DFT results

[r2SCAN+rVV10] CrClBr2 (C2/m, no. 12): avg. interlayer spacing = 6.073 angstrom